PBE predicts that Ti2CSi (Pmmn) (at 12 GPa) has a D(E) averaged from about 0.2 eV below to about 0.2 eV above E_F of 0.358 states/eV per atom.
AM05 predicts that B2 AuZn (Pm-3m, no. 221) ((001) plane strained biaxially by -2%) has a D(E) averaged from about 0.2 eV below to about 0.2 eV above E_F of 0.228 states/eV per atom, a mean Fermi velocity ⟨v_F⟩ of 14.88 10⁵ m/s, an E(ε) − E(0) of 0.880 meV/atom and an average in-plane normal stress (+ tensile, − compressive) of -0.971 GPa.